Simulation summary

compound, space group, theory, result
cubic Cs₂NaBiCl₆, "Fm3̄m, No. 225", DFT-PBE, net moment 0.00 μB/atom
orthorhombic Ca₃Fe₂O₅Cl₂, "Imm2, No. 44", r²SCAN+U, largest atomic moment 3.78 μB; magnetisation 0.00 T; lead of parallel spins over the best other order -309 meV per magnetic atom